{"formula": "ScCu2AlO4", "sg": "C2/m", "case": "+1.5% biaxial strain in the (001) plane", "xc": "SevenNet-l3i5 (machine-learned potential)", "energy relative to the unstrained cell [meV/atom]": 4.600, "mean in-plane stress, positive in tension [GPa]": 4.208}
{"formula": "platinum silicide (Pt2Si3)", "sg": "P63/mmc", "case": "(0001) plane strained biaxially by +1.6%, remaining dimensions unchanged", "xc": "MACE-MPA-0 (machine-learned potential)", "energy relative to the unstrained cell [meV/atom]": 8.732, "mean in-plane stress, positive in tension [GPa]": 5.237}
{"formula": "manganese nickel phosphide (MnNiP)", "sg": "P-62m", "case": "-0.8% (11-20) biaxial strain", "xc": "PET-OMat-S (machine-learned potential)", "energy relative to the unstrained cell [meV/atom]": 1.138, "mean in-plane stress, positive in tension [GPa]": -2.067}
{"formula": "MgSn2O5", "sg": "Cmcm", "case": "+1% uniaxial strain along [010]", "xc": "MACE-MPA-0+D3(BJ) (machine-learned potential)", "energy relative to the unstrained cell [meV/atom]": 0.767, "uniaxial stress, positive in tension [GPa]": 1.871}